Ga3Al2AsSb4 [Imm2], +1.5% uniaxial strain along [010] by HSEsol → calculated band gap 0.84 eV
orthorhombic IrLa [Cmcm] by HISS+SOC → calculated band gap 0.00 eV
MgPbCdZnTe4 [P2/m] by HSE06 → calculated band gap 0.27 eV
Ge2BiInTe5 [Cm] by r2SCAN0 → calculated band gap 1.32 eV
tetragonal B4N5Sc [I-4m2] by HSE06 → calculated band gap 0.87 eV
trigonal ordered W0.75Mo0.25Se0.5Te1.5 [P3m1], +2.4% uniaxial strain along [1-100], other dimensions held by HSE06 → calculated band gap 0.46 eV
orthorhombic CoNiSi3W [Pmm2] by rVV10 → calculated band gap 0.00 eV
orthorhombic ordered In0.75Al0.25P0.5Sb0.5 [Pmm2], on the lattice of In3AlAs2Sb2 by r2SCAN+SOC (remark: doubtful: the gap is so narrow that the bands may be crossed or inverted) → calculated band gap 0.14 eV
CsKAgSb [P21/m] by DD-r2SCANH → calculated band gap 2.05 eV
orthorhombic Co6GaSc3Ti2 [Immm] by PBEsol+DMFT → calculated band gap 0.00 eV
tetragonal Br4Cu2Zn [P-42m], at 4.5 GPa by r2SCAN → calculated band gap 1.74 eV
orthorhombic Ga2IrSc [Cmcm], at 3 GPa by HISS → calculated band gap 0.00 eV